Simulation summary

PBEsol+U gives N<sub>3</sub>OTi<sub>4</sub> [Cmmm] a N(E) within ~0.2 eV of E<sub>F</sub> of 0.396 states/eV per atom.
rMS-RPBEl gives FePt2Ni [P4/mmm] (+1.5% biaxial strain in the (001) plane, other dimensions held) a N(E) within ~0.2 eV of E<sub>F</sub> of 0.673 states/eV per atom, an average v<sub>F</sub> of 4.016 10⁵ m/s, a spin polarization near the Fermi level of -55.99 %, a maximum local spin moment of 3.379 Bohr magnetons, a ΔE vs. the undeformed cell of 8.950 meV atom⁻¹ and a ⟨σ<sub>∥</sub>⟩ (tension positive) of 7.277 GPa.
DFT-PBEsol gives Mn3Ir4 [I4/mmm] (remark: doubtful) a N(E) within ~0.2 eV of E<sub>F</sub> of 1.131 states/eV per atom.
DFT-PBEsol predicts that CuIn<sub>3</sub>Lu<sub>4</sub> [P4/mmm] (+2.4% biaxial strain in the (001) plane) (remark: doubtful) has a N(E) within ~0.2 eV of E<sub>F</sub> of 0.671 states/eV per atom and a ΔE vs. the undeformed cell of 5.748 meV atom⁻¹.